Computed values

K₂LiBiCl₆ in P2₁/c, no. 14 by r²SCAN+rVV10 → mean atoms-in-molecules (AIM) basin volume for K 21.0 Å³, mean atoms-in-molecules (AIM) basin volume for Li 3.8 Å³, mean atoms-in-molecules (AIM) basin volume for Bi 19.9 Å³, mean atoms-in-molecules (AIM) basin volume for Cl 33.1 Å³